First-principles data

Calculations on Ca2 O1 Se1 (No. 62) with r2SCAN yield a heat of formation of -2.7 eV atom⁻¹. Calculations on Ru1 S1 Te1 (No. 148) with r2SCAN+rVV10 yield a heat of formation of -0.4 eV atom⁻¹. Calculations on O6 Ru1 Ti2 (No. 65) with r2SCAN yield a heat of formation of -2.6 eV atom⁻¹. Calculations on Hg3 K5 Na1 Pb1 Sn2 (No. 12) with r2SCAN+rVV10 yield a heat of formation of -0.3 eV atom⁻¹. Calculations on B3 Ga2 (No. 12) with r2SCAN yield a heat of formation of 0.1 eV atom⁻¹. With r2SCAN+rVV10, we obtain for As4 Sn2 Ti1 (No. 139) a heat of formation of -0.1 eV atom⁻¹. Calculations on Ga1 N5 Si3 (No. 174) with r2SCAN yield a heat of formation of -0.9 eV atom⁻¹. With r2SCAN, we obtain for Ag1 K1 N1 O4 Rb1 (No. 29) a heat of formation of -0.9 eV atom⁻¹.